At the r2SCAN level, a Zn atom (bonded to 6 O at 2.03 to 2.38 Å) in am-InGaZnO₄ (quenched structure 7, no defects) (remark: such values missed their lab check; a learned potential made the glass) shows a ⁶⁷Zn quadrupole coupling constant (C_Q) of 21.2 MHz and a quadrupole asymmetry parameter η of 0.77. At the HSE06 on r2SCAN geometries level, a Zn atom (bonded to 4 O; 3.22 Å from the defect) at interstitial H (charge +1; as a hydroxyl; nearest metals Ga at 2.4 Å, Zn at 2.5 Å, Zn at 2.6 Å, Zn at 2.8 Å and Ga at 2.9 Å) in a-InGaZnO (In:Ga:Zn = 1:1:2) (remark: such values missed their lab check; a learned potential made the glass; the sign means little, as η is near 1) shows a ⁶⁷Zn quadrupole coupling constant (C_Q) of -15.9 MHz. At the HSE06 on r2SCAN geometries level, a Zn atom (bonded to 5 O; 3.73 Å from the defect) at an O vacancy (charge 0; the missing O was bonded to 1 Ga and 2 Zn; nearest metals Ga at 1.6 Å, Zn at 1.7 Å, Zn at 2.4 Å, Zn at 2.8 Å and Zn at 2.8 Å) in gallium zinc oxide (amorphous, 1 Ga per 5 Zn) (remark: such values missed their lab check; a learned potential made the glass) shows a ⁶⁷Zn quadrupole coupling constant (C_Q) of 19.5 MHz. According to HSE06 on r2SCAN geometries, a Zn atom (bonded to 5 O at 1.96 to 2.21 Å) in a-InGaZnO (In:Ga:Zn = 3:1:2) (quenched structure 4, no defects) (remark: such values missed their lab check; a learned potential made the glass) has a ⁶⁷Zn quadrupole coupling constant (C_Q) of -21.2 MHz.